{"compound": "iron dichloride", "space_group": "P4_2/mnm, tetragonal", "system": "ε_biax = -2.4% in the (001) plane", "method": "DFT (PBEsol)", "remark": "not the ground state", "average DOS within approximately ±0.2 eV of the Fermi level [states/eV per atom]": 1.250, "degree of spin polarisation around EF [%]": -100, "highest spin moment of any atom [Bohr magnetons]": 3.425, "experiment": "unstrained FeCl2 (R-3m): ordered moment = 4.2 μB (for Fe, 4.2 K)"}
{"compound": "ordered PtRuGe0.5Si1.5", "space_group": "Pm, monoclinic", "method": "DFT (PBE)", "remark": "doubtful", "average DOS within approximately ±0.2 eV of the Fermi level [states/eV per atom]": 0.114}
{"compound": "CoMn", "space_group": "P-6m2, hexagonal", "system": "constrained to the TiCo lattice", "method": "DFT (LDA)", "average DOS within approximately ±0.2 eV of the Fermi level [states/eV per atom]": 1.806, "⟨vF⟩ [10⁵ m/s]": 1.743, "degree of spin polarisation around EF [%]": 8.86, "highest spin moment of any atom [Bohr magnetons]": 2.471}
{"compound": "NiPt2Si4Ti", "space_group": "Pm, monoclinic", "method": "DFT (PBEsol)", "average DOS within approximately ±0.2 eV of the Fermi level [states/eV per atom]": 0.587}
{"compound": "N5NbTi4", "space_group": "R-3m, rhombohedral", "system": "under uniaxial strain of +1.6% in the [0001] direction", "method": "DFT (PBE)", "average DOS within approximately ±0.2 eV of the Fermi level [states/eV per atom]": 0.424}
{"compound": "B2 CoFe", "method": "SCAN", "average DOS within approximately ±0.2 eV of the Fermi level [states/eV per atom]": 0.352, "⟨vF⟩ [10⁵ m/s]": 6.018, "degree of spin polarisation around EF [%]": -18.28, "highest spin moment of any atom [Bohr magnetons]": 3.060, "experiment": "ordered moment = 2.9 μB (for Fe, ordered alloy, neutron diffraction and magnetometer)"}
{"compound": "ordered W0.5Mo0.5S0.25Te1.75", "system": "atomically thin sheet, under an in-plane biaxial strain of +0.75%", "method": "PBE+D3(BJ)", "average DOS within approximately ±0.2 eV of the Fermi level [states/eV per atom]": 0.300, "energy relative to the unstrained structure [meV per atom]": 1.225, "average in-plane stress (tensile positive) [N/m]": 1.518}
{"compound": "AuCuO2", "space_group": "R-3m, rhombohedral", "system": "under 8 GPa pressure", "method": "DFT (PBE)", "remark": "doubtful", "average DOS within approximately ±0.2 eV of the Fermi level [states/eV per atom]": 0.740}
{"compound": "hcp metallic silver", "space_group": "P6_3/mmc, hexagonal", "system": "ε_biax = -1.5% in the (0001) plane", "method": "DFT (LDA)", "average DOS within approximately ±0.2 eV of the Fermi level [states/eV per atom]": 0.289, "⟨vF⟩ [10⁵ m/s]": 13.36}
{"compound": "NbTaCSi", "space_group": "Pmm2", "method": "DFT (PBEsol)", "average DOS within approximately ±0.2 eV of the Fermi level [states/eV per atom]": 0.573, "⟨vF⟩ [10⁵ m/s]": 2.888}
{"compound": "MoNbS3Se", "system": "atomically thin sheet, under an in-plane biaxial strain of +1%", "method": "DFT (LDA)", "average DOS within approximately ±0.2 eV of the Fermi level [states/eV per atom]": 0.546}
{"compound": "GeN2Zr", "space_group": "P4/mmm, tetragonal", "method": "DFT (r2SCAN)", "average DOS within approximately ±0.2 eV of the Fermi level [states/eV per atom]": 0.359, "⟨vF⟩ [10⁵ m/s]": 7.150}